Q: What does transition-state theory on HSE06-D3(BJ)//r2SCAN+rVV10 give for the reaction O-H* + SiH3(NSi2H6) → O-SiH3* + disilazane on amorphous SiO2 with 4.1 OH per nm² (1.45 nm² cell, gas at 10 Pa) (remark: not checked against measurements; one patch of a glass that a learned potential made; the slab has a lower form)?
A: The log10 of the desorption rate constant of the gaseous product in s⁻¹ at 250 °C is 12.6.